DFT results

According to RPBE on PBEsol geometries, S interstitial at the 60° 1/2⟨110⟩ dislocation in Al (No. 225) (1/2⟨110⟩(111) slip system, dislocation line along ⟨110⟩, one defect every 8.5 Å along the dislocation) (remark: the same calculation in r2SCAN missed its lab check) has a dislocation binding energy Eb (Eb > 0 means attraction) of 1.82 eV.
According to dielectric-dependent r2SCAN hybrid on r2SCAN geometries, Na_i at the C core of the vacancy-type Frank partial in SiC (No. 186) (4H polytype, b = 1/4[0001], ξ along ⟨11-20⟩, faulted (0001) plane, lowest-energy core among those searched, 12.3 Å line length per defect) (remark: the same calculation in r2SCAN missed its lab check in Si; the clean core has a lower form, which was corrected for; the core shifts or is rebuilt, so it depends on the defects' spacing) has a defect–dislocation interaction energy at EF = Eg/2 above the VBM, attraction counted as positive, charge 0 at the core and +1 in bulk of 3.94 eV.
According to r²SCAN, V replacing Al at an edge-type threading dislocation with an a-type Burgers vector in AlN (No. 186) (Burgers vector 1/3⟨11-20⟩, line along [0001], glide plane (1-100), core structure: 4 ring, one defect per 10.0 Å of line) (remark: this method missed its lab check in Si; the clean core has a lower form, which was corrected for) has a defect–dislocation interaction energy at defect charge q = 0, with attraction counted as positive of 1.44 eV, a defect–dislocation interaction energy at defect charge q = +2, with attraction counted as positive of 1.18 eV, a defect–dislocation interaction energy at defect charge q = +1, with attraction counted as positive of 1.14 eV and a defect–dislocation interaction energy at defect charge q = -1, with attraction counted as positive of 2.70 eV.
At the r²SCAN level, Na interstitial at the Lomer dislocation in Si (No. 227) (Burgers vector 1/2⟨110⟩, line along ⟨110⟩, glide plane (001), core structure: 5/7 ring, one defect per 15.4 Å of line) (remark: this method missed its lab check; the crystal between the cell's cores is strongly sheared) shows a defect–dislocation interaction energy at defect charge q = +1, with attraction counted as positive of 1.67 eV.
At the dielectric-dependent r2SCAN hybrid on r2SCAN geometries level, As-site Se in the core of the 90° As-core Shockley partial in GaAs (No. 216) (Burgers vector 1/6⟨112⟩, line along ⟨110⟩, glide plane (111), core structure: glide set, with the double-period reconstruction, one defect per 16.0 Å of line) (remark: the same calculation in r2SCAN missed its lab check in Si; includes the potential of a charged line, which depends on the cell) shows a defect–dislocation interaction energy at EF = Eg/2 above the VBM, attraction counted as positive, charge -1 at the core and +1 in bulk of 0.56 eV.
According to HSE06 on r2SCAN geometries, fluorine interstitial at the P-core 30-degree Shockley partial in InP (No. 216) (Burgers vector 1/6⟨112⟩, line along ⟨110⟩, glide plane (111), core structure: glide set, with its core atoms paired along the line, one defect per 16.7 Å of line) (remark: the same calculation in r2SCAN missed its lab check in Si; includes the potential of a charged line, which depends on the cell) has a defect–dislocation interaction energy, attraction counted as positive, Fermi energy 0.55 eV above the valence band edge of 0.80 eV and a defect–dislocation interaction energy, attraction counted as positive, Fermi energy 1.29 eV above the valence band edge of 0.80 eV.
According to RPBE on PBEsol geometries, Pt-site Ru impurity at the 60° dislocation (b = 1/2⟨110⟩) in Pt (No. 225) (1/2⟨110⟩(111) slip system, dislocation line along ⟨110⟩, one defect every 8.3 Å along the dislocation) (remark: the same calculation in r2SCAN missed its lab check in other metals; only the best place tried, as it's hardly bound or is repelled) has a dislocation binding energy Eb (Eb > 0 means attraction) of 0.01 eV.
According to r²SCAN, P on S's site at the S core of the 30° Shockley partial in ZnS (F-43m) (Burgers vector 1/6⟨112⟩, line along ⟨110⟩, glide plane (111), core structure: glide set, unreconstructed, one defect per 15.2 Å of line) (remark: this method missed its lab check in Si; includes the potential of a charged line, which depends on the cell) has a defect–dislocation interaction energy at EF = Eg/2 above the VBM, attraction counted as positive, charge +1 at the core and -1 in bulk of 0.68 eV, a defect–dislocation interaction energy at defect charge q = +1, with attraction counted as positive of 2.96 eV and a defect–dislocation interaction energy at defect charge q = -1, with attraction counted as positive of -0.29 eV.
According to r²SCAN, oxygen interstitial at the B-core 30-degree Shockley partial in BAs (No. 216) (Burgers vector 1/6⟨112⟩, line along ⟨110⟩, glide plane (111), core structure: glide set, with its core atoms paired along the line, one defect per 13.5 Å of line) (remark: this method missed its lab check in Si) has a defect–dislocation interaction energy, attraction counted as positive, Fermi energy 0.11 eV above the valence band edge of 2.24 eV and a defect–dislocation interaction energy, attraction counted as positive, Fermi energy 0.7 eV above the valence band edge of 2.24 eV.
At the RPBE on PBEsol geometries level, substitutional V (Ta site) at the 1/2⟨111⟩ dislocation of screw character in Ta (No. 229) (b = 1/2⟨111⟩, line direction ⟨111⟩, defect spacing of 8.5 Å along the line) (remark: the same calculation in r2SCAN missed its lab check) shows a dislocation binding energy Eb (Eb > 0 means attraction) of 0.08 eV.
According to dielectric-dependent r2SCAN hybrid on r2SCAN geometries, Cd on Zn's site at the perfect basal screw dislocation in ZnO (P63mc) (Burgers vector 1/3⟨11-20⟩, line along ⟨11-20⟩, core structure: shuffle set, in the middle of a six-membered ring, one defect per 12.9 Å of line) (remark: the same calculation in r2SCAN missed its lab check in Si) has a defect–dislocation interaction energy at defect charge q = 0, with attraction counted as positive of 0.56 eV.
According to r²SCAN, Na on Cd's site at the Te core of the Frank partial of interstitial type in CdTe (No. 216) (partial with b = 1/3⟨111⟩ bounding a (111) stacking fault, ξ ∥ ⟨110⟩, lowest-energy core of those found, 1 defect per 18.5 Å of line length) (remark: this method missed its lab check in Si; includes the potential of a charged line, which depends on the cell) has a defect–dislocation interaction energy at defect charge q = -1, with attraction counted as positive of 0.55 eV.
According to HSE06 on r2SCAN geometries, V_C at the core of an interstitial Frank partial dislocation in C (No. 227) (Burgers vector 1/3⟨111⟩, line along ⟨110⟩, fault plane (111), core structure: 5/7 ring, with every atom fourfold, one defect per 10.1 Å of line) (remark: the same calculation in r2SCAN missed its lab check in Si) has a defect–dislocation interaction energy at EF = Eg/2 above the VBM, attraction counted as positive, charge 0 at the core and -1 in bulk of 6.67 eV, a defect–dislocation interaction energy at defect charge q = 0, with attraction counted as positive of 7.05 eV and a defect–dislocation interaction energy at defect charge q = -1, with attraction counted as positive of 5.70 eV.
At the HSE06 on r2SCAN geometries level, Ni on Ga's site at the P core of the 30° Shockley partial in GaP (F-43m) (Burgers vector 1/6⟨112⟩, line along ⟨110⟩, glide plane (111), core structure: glide set, with its core atoms paired along the line, one defect per 15.4 Å of line) (remark: the same calculation in r2SCAN missed its lab check in Si; one charge is missing in this method; includes the potential of a charged line, which depends on the cell) shows a defect–dislocation interaction energy, attraction counted as positive, Fermi energy 0.36 eV above the valence band edge of 0.11 eV and a defect–dislocation interaction energy, attraction counted as positive, Fermi energy 1.34 eV above the valence band edge of 0.75 eV.
According to HSE06 on r2SCAN geometries, substitutional Au on the Al site at the Sb-core 90° Shockley partial in AlSb (No. 216) (Burgers vector 1/6⟨112⟩, line along ⟨110⟩, glide plane (111), core structure: glide set, with the double-period reconstruction, one defect per 17.5 Å of line) (remark: the same calculation in r2SCAN missed its lab check in Si; includes the potential of a charged line, which depends on the cell) has a defect–dislocation interaction energy at defect charge q = -2, with attraction counted as positive of 1.21 eV and a defect–dislocation interaction energy at defect charge q = -1, with attraction counted as positive of 1.13 eV.
At the HSE06 on r2SCAN geometries level, Cu_Ge at the perfect screw dislocation in Ge (No. 227) (Burgers vector 1/2⟨110⟩, line along ⟨110⟩, core structure: glide set, reconstructed with a double period, one defect per 16.1 Å of line) (remark: the same calculation in r2SCAN missed its lab check in Si; an electronic state is unsure) shows a defect–dislocation interaction energy, attraction counted as positive, Fermi energy 0.17 eV above the valence band edge of 1.23 eV and a defect–dislocation interaction energy, attraction counted as positive, Fermi energy 0.42 eV above the valence band edge of 1.17 eV.